C1 Si7 (Amm2) by DFT-r2SCAN -> atomic volume 17 Å³/atom
Bi1 Li2 P1 Sr2 (P-6m2) by DFT-PBEsol -> atomic volume 25 Å³/atom
ordered ScSe0.5S0.5 (R-3m) by DFT-PBEsol -> atomic volume 18 Å³/atom
LaAuSe2 (Pnnm) by DFT-HSE06 -> atomic volume 29 Å³/atom